Calculated properties

With rev-vdW-DF2, we obtain for the reaction Rh(acac)3(g) + 57/2 O3(g) → Rh(s) + 9 CO2(g) + 6 CO(g) + 57/2 O2(g) + 21/2 H2O(g) (acac: acetylacetonate) (remark: this method missed its lab check, putting depositions too far uphill) an electronic energy of reaction of -88.89 eV, a ΔG_rxn (200 °C, each gas at 1 bar) of -106.45 eV, a ΔG_rxn (300 °C, each gas at 1 bar) of -110.08 eV and a ΔG_rxn (400 °C, each gas at 1 bar) of -113.64 eV.
With optB88-vdW//rev-vdW-DF2, we obtain for surface-bound CN on the Al-terminated (001) plane of theta-phase CuAl2 (1.46 nm² cell) (remark: not checked against measurements; the surface itself rearranges; at best metastable in rev-vdW-DF2; may be far too high, as forms that rebuild the surface were set aside) an integral formation energy per adsorbate at 10.9 nm⁻² coverage, vs. CH4(g), NH3(g) and H2(g) of 2.34 eV and an integral formation energy per adsorbate at 12.3 nm⁻² coverage, vs. CH4(g), NH3(g) and H2(g) of 2.44 eV.
With HSE06 on r2SCAN geometries, we obtain for a Ga atom (neighbours O at 1.87, 1.87, 1.88 and 1.91 Å; nearest metal Ga at 2.91 Å; 5.19 Å from the defect) at interstitial H (charge 0; as a hydroxyl; nearest metals Ga at 2.2 Å, Ga at 2.6 Å, Ga at 2.7 Å, Ga at 2.7 Å and Ga at 2.7 Å) in glassy Ga2O3 (remark: not checked against measurements; a learned potential made the glass; this method's Ga and In couplings were 30 to 70% too small in two measured radicals; the isotropic part lacks core polarization; this form is never the stable one in HSE06) an isotropic ⁶⁹Ga hyperfine interaction A_iso of 39.9 MHz, a ⁶⁹Ga principal hyperfine coupling (smallest in magnitude) of 38.4 MHz, a gallium-69 principal hyperfine parameter A of intermediate magnitude of 38.8 MHz and a largest-magnitude principal value of the ⁶⁹Ga hyperfine tensor of 42.5 MHz.
With PBEsol on r2SCAN+rVV10 geometries, we obtain for perovskite CaTiO3 with 1 V_Ca + 1 V_O per 8 f.u. (lowest arrangement found, stress-free, space group P1, pseudocubic axes a ≤ b ≤ c) (remark: this method missed its lab check; functionals give different space groups) a high-frequency dielectric constant along a of 5.82, a high-frequency dielectric constant along b of 5.78 and a c-axis electronic dielectric constant of 5.62.
With HSE06 (partly with r2SCAN force constants) + T-matrix and Boltzmann transport, we obtain for Sc_In in ZnInGaO4 (R3m) (ordered model, neutral, 1e20 defects/cm³) (remark: the same calculation in r2SCAN missed its lab check; the real, disordered material conducts heat much less well) an average phonon-defect scattering rate at 0.5 THz due to force-constant changes only of 0.00018 ns⁻¹, an average phonon-defect scattering rate at 1 THz due to force-constant changes only of 0.0027 ns⁻¹, an average phonon-defect scattering rate at 1.5 THz due to force-constant changes only of 0.017 ns⁻¹, an average phonon-defect scattering rate at 2 THz due to force-constant changes only of 0.081 ns⁻¹, an average phonon-defect scattering rate at 3 THz due to force-constant changes only of 14 ns⁻¹ and an average phonon-defect scattering rate at 4 THz due to force-constant changes only of 8.3 ns⁻¹.
Calculations on the reaction SiH4(g) + Cl* → SiH3* + HCl(g) (exchange with a surface group; the two bonds swap partners) at a surface Ge atom next to Si on chlorine-covered silicon (001) 2×1 surface (2.36 nm² cell) with rev-vdW-DF2//r2SCAN+rVV10 (remark: not checked against measurements; other bonds change too) yield a reaction energy after desorption of the gaseous product, relative to the separated reactants of 0.21 eV and an energy change from separated reactants to products still adsorbed on the surface of 0.36 eV.
Calculations on wurtzite-structure GaN containing 8.33 at.% zinc and 8.33 at.% zirconium relative to total cations (stress-free, one quasi-random Ga40Zn4Zr4N48 cell, lowest unconstrained path found for polarization reversal in 48 formula units) with r2SCAN+rVV10 yield a volume per cation site at the transition state of 23.93 Å³, an axial ratio c/a at the transition state of 1.630 and a calculated electronic band gap (at the transition state) of 1.92 eV.
With rev-vdW-DF2, we obtain for the decomposition of adsorbed IrI to adsorbed atomic Ir and I on silicon-terminated IrSi(011) (b < a < c axis convention) (remark: this method missed its lab check; the top lies below the separated reactants or products) an Ea from the adsorbed reactant of 0.54 eV.
Calculations on decomposition of adsorbed Ru(CH3)Cl(CO)3 to adsorbed RuCl(CO)3 and adsorbed CH3 on the Ru(0001) surface with optB88-vdW//rev-vdW-DF2 (remark: the same calculation in rev-vdW-DF2 missed its lab check; no saddle, as the path falls straight to the products) yield a top of the proposed energy profile, referenced to the adsorbed reactant of 0.32 eV.
With harmonic transition-state theory on RPBE//rev-vdW-DF2, we obtain for the reaction Al(N(CH3)2)2(iPr-amd)* → Al(N(CH3)2)2* + iPr-amd* on Al/Co-terminated CoAl(110) (iPr-amd: N,N'-diisopropylacetamidinate) a 300 °C reverse rate constant per site at unit coverages, log10(k/s⁻¹) of 5.9 and a log10 of the reaction probability per gas-surface collision at 300 °C of -22.3.
With RPBE + transition-state theory with r2SCAN vibrations, we obtain for Al2La (Fd-3m) (stoichiometric crystal) (remark: the same calculation in r2SCAN missed its lab check on diffusion in compounds; a lower path may exist) a diffusion activation energy Q of Al for net transport, not tracer diffusion, at 300 °C of 2.09 eV, a log₁₀(D / cm² s⁻¹) for net Al transport at 100 °C (non-tracer) of -30.0, a log₁₀(D / cm² s⁻¹) for net Al transport at 300 °C (non-tracer) of -20.1 and a log₁₀(D / cm² s⁻¹) for net Al transport at 400 °C (non-tracer) of -17.4.
Calculations on CH2NH2 adsorbate on NiSi2(111), Si-terminated with optB88-vdW//rev-vdW-DF2 (remark: the same calculation in rev-vdW-DF2 missed its lab check) yield a ΔE_form with CH4, NH3 and H2 gases as the energy reference of 0.52 eV.
Calculations on In-doped wurtzite Ga0.75Sc0.25N with In on 8.33% of cation sites (stress-free, one quasi-random Ga32Sc12In4N48 cell) with PBEsol (remark: not checked against measurements) yield an open-circuit longitudinal sound velocity along the c axis of 6.95 km s⁻¹.
With r2SCAN, we obtain for vacant O site near the boundary between non-crystalline HfO2 and non-crystalline InGaZnO4 (6.7 Å into the amorphous InGaZnO4 from interface 2, total charge +1, reaction: H in the O vacancy → the vacancy + H on a nearby anion) (remark: one path at one site in one model; only H's modes are counted; not checked against measurements) a ΔE_ZPE‡ (forward, H) of -0.068 eV, a zero-point vibrational energy (ZPVE) correction to the forward barrier height, deuterium case of -0.048 eV, a ZPE(transition state) − ZPE(final state) for hydrogen of -0.184 eV, a zero-point contribution to the barrier of the back reaction with deuterium of -0.130 eV, a ΔE_ZPE (reaction, H) of 0.116 eV and a zero-point vibrational energy (ZPVE) correction to the energy of reaction, deuterium case of 0.082 eV.
Calculations on the reaction Hf-O + H2O → Hf-OH + H-O of one molecule with one Hf-O bond in Hf2Si2O5N2 with an amorphous structure (at one 2.36 Å bond picked as typical, with the attacked Hf bonded to 6 O and 1 N, and the leaving O to 3 Hf at angles of 91° and 124° to the bond) with r2SCAN+rVV10 (remark: this method missed its lab check on reaction energies; a learned potential made the glass; other bonds change too; the search is unsure in glasses with a metal) yield a ΔrE relative to the infinitely separated molecule and glass, negative if exoergic of 0.78 eV.
With LC-ωPBE-D3(BJ)/SMD//B3LYP-D4, we obtain for the aqueous reaction HF + H13FSi9 (SMILES F[Si]12[SiH2][SiH]3[SiH2][SiH]([SiH2][SiH]1[SiH2]3)[SiH2]2) → H14F2Si9 (SMILES F[Si]1(F)[SiH2][SiH]2[SiH2][SiH2][SiH2][SiH]([SiH2]2)[SiH2]1) (undissociated molecules at 1 mol/L in pure water, no explicit solvent) (remark: checked against only a few measurements; the continuum hydrates HF too weakly) a Gibbs free energy change for the reaction at 25 °C of -91.4 kJ mol⁻¹.
Calculations on B1-phase Al0.75Sc0.25N with Ge occupying 18.8% of the cation sites and 6.25% of the cation sites vacant for charge compensation (stress-free, one quasi-random Al24Sc12Ge9N48 cell) with r2SCAN+rVV10 (remark: not checked against measurements) yield a cell length a of 4.204 Å.
Calculations on polar orthorhombic (Pca21) HfO2 with Ce on 6.25% of the cation sites ((111) film at -3% biaxial strain, one quasi-random Hf30Ce2O64 cell, uniform polarization reversal with oxygen crossing the cation planes, through Pbcm) with r2SCAN+rVV10 yield a volume per cation site at the transition state of 31.93 Å³ and a calculated electronic band gap (at the transition state) of 2.37 eV.
With ωB97M-V//ωB97X-D3(BJ), we obtain for the gas-phase dissociation Nb(NtBu)Br3⁻ → Nb(NtBu)Br2 + Br⁻ (remark: not checked against measurements) a ΔE of dissociation at 0 K of 2.54 eV.
With r2SCAN, we obtain for an O atom (bonded to 1 Ga and 2 Zn; 1.76 Å from the defect) at interstitial H (charge -1; as a hydroxyl; nearest metals Zn at 2.4 Å, Zn at 2.5 Å, Zn at 2.6 Å, Ga at 2.6 Å and Zn at 3.0 Å) in amorphous indium gallium zinc oxide with an atomic ratio of In:Ga:Zn = 1:3:6 (remark: not checked against measurements; a learned potential made the glass; metals trap two of the electrons, and in HSE06 such forms are almost never as stable as charge +1; includes a lasting rearrangement of the glass; without the cell's charged background, about 0.2 eV higher per unit of positive charge; with the core hole its sign may differ) a ΔEB(O 1s, initial state) with respect to the pristine-film O average of 0.40 eV and an O 1s binding energy shift in the initial-state approximation, relative to the same atom without the defect of 0.48 eV.
Calculations on Hf(NMe2)4 adsorbed on hydroxylated monoclinic HfO2(-111), with 2.3 terminal OH and 2.3 bridging OH per nm² (coverage 0.76 per nm², intact) with HSE06-D3//r2SCAN+rVV10 (remark: not checked against measurements; at best metastable, as a reacted form is lower in r2SCAN+rVV10) yield a binding energy to the surface (negative if bound) of -3.15 eV.
With rev-vdW-DF2, we obtain for the band of the bend of OH bonded to Si (mixed with the Si-O stretch of OH bonded to Si; the 2nd highest in wavenumber of 4 such; one mode per cell) at the reacting site after the step O-H* + O-MoCl4* → (O)2MoCl3* + HCl (earlier: MoCl5 binds at O-H and loses Cl as HCl) on amorphous SiO2 with 4.1 OH/nm² (1.5 nm² cell) (remark: such values missed their lab check in r2SCAN+rVV10; one small patch, and a learned potential made the glass; the product may have lower forms) a harmonic frequency of 881 cm⁻¹.
With ωB97M-V//ωB97X-D3(BJ), we obtain for the gas-phase dissociative electron attachment e⁻ + AlHBr → AlBr⁻ + H (remark: not checked against measurements) a thermodynamic threshold energy at 0 K of 1.22 eV.
With transition-state theory on rev-vdW-DF2 with r2SCAN+rVV10's prefactor, we obtain for one Au atom adsorbed on the (111) face of TiN terminated by NH in place of every atom of the next N plane (remark: the same calculation in r2SCAN+rVV10 missed its lab check on barriers; an idealized termination; only a scale, as the barrier is under 3 kT) a k_hop per path along the easiest direction (T = 25 °C) of 2.4e+11 s⁻¹, a k_hop per path along the easiest direction (T = 100 °C) of 2.9e+11 s⁻¹, a k_hop per path along the easiest direction (T = 250 °C) of 3.5e+11 s⁻¹ and a k_hop per path along the easiest direction (T = 400 °C) of 3.9e+11 s⁻¹.
With PBEsol, we obtain for a single layer of SnS-type GeS (in a form with no polar shift, on its own relaxed lattice) (remark: not checked against measurements) an energy referenced to the polar state of 40.21 meV per 4-atom cell.
With ωB97X-D3(BJ), we obtain for gaseous SnMeCl3⁻ (doublet, anion of: trichloro(methyl)tin) an E_ZPE of 1.047 eV, a lowest vibrational frequency in the harmonic approximation of 19 cm⁻¹ and a highest harmonic frequency ω_max of 3172 cm⁻¹.
Calculations on the gas-phase ion-pair formation e⁻ + MgCl(SMe) → Mg(SMe)⁺ + Cl⁻ + e⁻ with r2SCAN-D4//ωB97X-D3(BJ) (remark: not checked against measurements) yield a thermodynamic threshold energy at 0 K of 8.27 eV.
Calculations on the V_O–V_O complex in sapphire (Al2O3) (charge -1, spin 1/2, about Ci symmetry, nucleus: Al with 5 O at 1.88 to 1.98 Å, 2.86 Å from the atom with the most spin, mean of 2 alike) with HSE06 (remark: the isotropic part lacks core polarization) yield a smallest-magnitude principal value of the ²⁷Al hyperfine tensor of 41.4 MHz, a principal ²⁷Al hyperfine coupling of second-largest magnitude of 41.8 MHz and a largest-magnitude principal value of the ²⁷Al hyperfine tensor of 48.5 MHz.
Calculations on an O atom (bonded to 1 Ga and 3 Zn; 2.97 Å from the defect) at an O vacancy holding two H (charge +2; as one H on metal and a hydroxyl; the missing O was bonded to 4 Zn; nearest metals Zn at 2.0 Å, Zn at 2.3 Å, Zn at 2.3 Å, Zn at 2.3 Å and Zn at 3.5 Å) in amorphous indium gallium zinc oxide with an atomic ratio of In:Ga:Zn = 1:1:4 with r2SCAN (remark: not checked against measurements; a learned potential made the glass; without the cell's charged background, about 0.2 eV higher per unit of positive charge; with the core hole its sign may differ) yield a ΔEB(O 1s, initial state) with respect to the pristine-film O average of 0.26 eV and an O 1s binding energy shift in the initial-state approximation, relative to the same atom without the defect of 0.27 eV.
With PBEsol, we obtain for Ni (Fm-3m) (in tension along [110], other stresses relaxed) a lateral strain in the [001] direction at 1% elongation of -0.5 %, a lateral strain in the [001] direction at 2.5% elongation of -1.5 %, a lateral strain in the [001] direction at 5% elongation of -3.1 %, a lateral strain in the [001] direction at 6.2% elongation of -4.0 %, a lateral strain in the [001] direction at 7.5% elongation of -4.9 % and a lateral strain in the [001] direction at 8.5% elongation of -5.7 %.
With r2SCAN+rVV10, we obtain for Br/Cu(110) with 8.4 Br atoms nm⁻² adsorbed on the originally clean surface (0.72 nm² cell) a pre-modification mean Bader charge of surface Cu that becomes bonded to 1 added Br of 0.00 e, a q_Cu from Bader analysis, averaged over surface Cu with 1 bonded added Br, after modification of 0.26 e, a pre-modification average Cu–Cu back-bond distance (bonds that remain unbroken) at surface Cu sites that bind 1 added Br of 2.474 Å and an average backbond length to Cu after the modification for surface Cu bound to 1 of the added Br (intact backbonds only) of 2.530 Å.
With rev-vdW-DF2, we obtain for the reaction CH3NH2* → CH2NH2* + H* on Mo/N-terminated β-Mo2N(001) (remark: not checked against measurements; the program warned about an electronic state) a surface reaction energy ΔE, each adsorbate in its own cell of -0.09 eV.